{"formula": "GeSn3O8", "sg": "P2/m", "xc": "GW (G₀W₀@PBE)", "theoretical minimum direct band gap [eV]": 2.420}
{"formula": "MnAu", "sg": "Pm-3m", "xc": "PBEsol+DMFT", "maximum dynamically screened moment of a d shell in the paramagnetic state [Bohr magnetons]": 3.807, "largest instantaneous d-shell moment m_inst [Bohr magnetons]": 3.899}
{"formula": "TaTiPtSe6", "sg": "Cm", "case": "at a pressure of 0.5 GPa", "xc": "rev-vdW-DF2", "remark": "doubtful: this method may have relaxed the cell to another structure than the given one", "DOS near E_F (about ±0.2 eV) [states/eV per atom]": 0.516}
{"formula": "Ag2ZnAsSeS3", "sg": "Cm", "case": "Cm ordering, 50% unlike pairs", "xc": "PET-OMAD-S (machine-learned potential)", "heat of formation [eV/atom]": -0.2}
{"formula": "SrMg2Zn2", "sg": "I4/mmm", "xc": "HISS", "DOS near E_F (about ±0.2 eV) [states/eV per atom]": 0.496}
{"formula": "Cu2NbVO6", "sg": "R3", "case": "-1.5% [0001] uniaxial strain", "xc": "r2SCAN meta-GGA", "E_strain [meV per atom]": 1.248, "uniaxial tensile stress (negative in compression) [GPa]": -2.236}
{"formula": "corundum-type indium oxide", "sg": "R-3c", "case": "shear strain of +6.75% between the [1-100] and [11-20] directions", "xc": "HSE06 hybrid DFT", "mean distance to the closest neighbouring atom [Å]": 2.111, "d_min(O–first shell) [Å]": 2.104, "longest O–neighbour distance in the first coordination sphere [Å]": 2.302}
{"formula": "KNa2P", "sg": "R3m", "xc": "PET-MAD-S 1.6 (machine-learned potential)", "G_VRH [GPa]": 10.18, "aggregate Young's modulus Y (VRH) [GPa]": 25.23, "stiffness matrix element C11 [GPa]": 48.42, "stiffness matrix element C12 [GPa]": 14.08, "stiffness matrix element C13 [GPa]": 1.38, "stiffness matrix element C33 [GPa]": 26.04}
{"formula": "Mo5Rh3Ni2", "sg": "Cm", "case": "at 10 GPa", "xc": "r²SCAN+rVV10", "DOS near E_F (about ±0.2 eV) [states/eV per atom]": 0.841}
{"formula": "TaIr", "sg": "Pm-3m", "xc": "HSE06 hybrid DFT", "theoretical band gap [eV]": 0.0}
{"formula": "Rb2MgMnF6", "sg": "Fm-3m", "case": "magnetic ordering: ferromagnetic", "xc": "vdW-DF-cx", "net magnetic moment μ [μ_B/atom]": 0.5}
{"formula": "KNaLiCu3P2", "sg": "R3m", "xc": "PET-MAD-S 1.6+D3(BJ) (machine-learned potential)", "remark": "without LO-TO splitting", "highest optical phonon frequency at Γ [cm⁻¹]": 400}